DFT results

r2SCAN-D4//ωB97X-D3(BJ) gives the gas-phase reaction e + GeBrI → GeI + Br⁺ + 2e (remark: not checked against measurements) a thermochemical threshold at 0 K of 15.25 eV.
r2SCAN-D4//ωB97X-D3(BJ) predicts that MoFCl2⁻ formation by electron attachment to gas-phase MoF2Cl2 with loss of a neutral fluorine atom (remark: not checked against measurements) has a thermochemical threshold at 0 K of 2.84 eV.
r2SCAN-D4//ωB97X-D3(BJ) gives the gas-phase reaction e + GeF3Br → GeF2Br + F⁺ + 2e (remark: not checked against measurements) a thermochemical threshold at 0 K of 22.59 eV.
PBE0-D3(BJ)//ωB97X-D3(BJ) gives electron-impact ion-pair formation from gas-phase WCl5(C2H4) producing WCl5⁻ and C2H4⁺ (remark: not checked against measurements) a thermochemical threshold at 0 K of 7.27 eV.
r2SCAN-D4//ωB97X-D3(BJ) gives the gas-phase dissociative ionization e⁻ + B(SH) → B + SH⁺ + 2 e⁻ (remark: not checked against measurements) a thermochemical threshold at 0 K of 14.44 eV.
ωB97M-V//ωB97X-D3(BJ) predicts that the HfFCl + F⁻ channel of DEA to gaseous HfF2Cl (remark: not checked against measurements) has a thermochemical threshold at 0 K of 3.34 eV.
B2GP-PLYP-D3(BJ)//ωB97X-D3(BJ) predicts that the gas-phase ion-pair formation e⁻ + CHFBr → CFBr⁺ + H⁻ + e⁻ (remark: not checked against measurements) has a thermochemical threshold at 0 K of 12.49 eV.
r2SCAN-D4//ωB97X-D3(BJ) predicts that the gas-phase dissociative electron attachment e⁻ + Ir(C5Me5)(CO)2 → Ir(C5Me5)(CO)⁻ + CO (remark: not checked against measurements) has a thermochemical threshold at 0 K of 1.68 eV.
ωB97M-V//ωB97X-D3(BJ) predicts that the ionizing electron–MnCl(CO)3 collision producing MnCl(CO)2 + CO⁺ + 2e in the gas phase (remark: not checked against measurements) has a thermochemical threshold at 0 K of 14.80 eV.
r2SCAN-D4//ωB97X-D3(BJ) gives the gas-phase dissociative electron attachment e⁻ + YCp2 → YCp⁻ + Cp (remark: not checked against measurements) a thermochemical threshold at 0 K of 3.54 eV.
B2GP-PLYP-D3(BJ)//ωB97X-D3(BJ) gives NbFCl2⁻ formation by electron attachment to gas-phase NbFCl3 with loss of a neutral chlorine atom (remark: not checked against measurements) a thermochemical threshold at 0 K of 2.43 eV.
r2SCAN-D4//ωB97X-D3(BJ) gives the gas-phase dissociative electron attachment e⁻ + PH(OMe) → PH⁻ + OCH3 (remark: not checked against measurements) a thermochemical threshold at 0 K of 2.17 eV.